Fe3Pt [Pm-3n], Al substituting for Fe, 1 in 24 by r2SCAN -> length of lattice vector a 4.726 Å, ⟨d⟩ from the doped site to its 14 NNs 2.758 Å, volume change per atom 0.177 %
Bi2ZrHf3As2 [P3m1], silicon substituting for arsenic (Si_As) (next to 6 Hf), 1 in 8 by r2SCAN -> length of lattice vector a 3.939 Å, c-axis lattice parameter 13.43 Å, ⟨d⟩ from the doped site to its 6 NNs 2.604 Å, volume change per atom -0.096 %
InCu3Au [C2/c], lead substituting for indium (Pb_In), 1 in 6 by r2SCAN -> length of lattice vector a 6.973 Å, unit-cell parameter b 12.82 Å, c-axis lattice parameter 4.093 Å, ⟨d⟩ from the doped site to its 13 NNs 2.898 Å, volume change per atom 1.387 %
MgLi2I4 [Cmmm], tellurium substituting for iodine (Te_I) (5-fold site), 1 in 16 by HSE06 -> length of lattice vector a 8.721 Å, unit-cell parameter b 12.00 Å, c-axis lattice parameter 4.150 Å, ⟨d⟩ from the doped site to its 5 NNs 3.009 Å, volume change per atom 0.551 %
Ti8CN3 [P-4m2], oxygen substituting for nitrogen (O_N) (site 1 of 2), 1 in 6 by r2SCAN -> length of lattice vector a 4.157 Å, c-axis lattice parameter 8.882 Å, ⟨d⟩ from the doped site to its 6 NNs 2.098 Å, volume change per atom -0.146 %
Y2RhNi3Ga4 [C222], Fe substituting for Ni (4-fold site), 1 in 9 by r2SCAN -> length of lattice vector a 5.660 Å, unit-cell parameter b 5.682 Å, c-axis lattice parameter 10.21 Å, ⟨d⟩ from the doped site to its 4 NNs 2.535 Å, volume change per atom 0.454 %
BaSi2 [P6/mmm], nickel substituting for silicon (Ni_Si), 1 in 24 by r2SCAN -> length of lattice vector a 4.098 Å, c-axis lattice parameter 5.154 Å, ⟨d⟩ from the doped site to its 3 NNs 2.235 Å, volume change per atom -0.130 %
LaMnAl3 [Pm-3m] by r2SCAN -> length of lattice vector a 4.609 Å